Calculated properties

| crystal | case | method | shortest bond length Mo-Mo [Å] | longest bond length Mo-Mo [Å] | shortest bond length Mo-C (to the adsorbate) [Å] | longest bond length Mo-C (to the adsorbate) [Å] | bond length Mo-N (to the adsorbate) [Å] |
|---|---|---|---|---|---|---|---|
| clean Mo(110) | surface Mo atom (bonded to 10 Mo, and to 2 C and N of the adsorbate; level with the adsorbate-free surface's top heavy atom) beside intact adsorbed imidazole, coverage 0.89 per nm² | r2SCAN+rVV10 | 2.65 | 3.33 | 2.14 | 2.25 | 2.25 |